First-principles data

crystal & symmetry & theory & volume per atom [Å³ per atom] \\
\hline
Fe$_3$SiTi$_2$ & P$\bar{3}$m1, no. 164 & DFT-r2SCAN & 11.7 \\